At the r2SCAN + SOC level, RhPd3Pt4 in I4/mmm shows a MCA constant of 7.36 MJ/m³, an E_MCA of 2.8 meV per magnetic atom, a μ₀H_a of 48 T, a magnetic hardness parameter of 7.84 and a theoretical maximum energy product of 30 kJ/m³.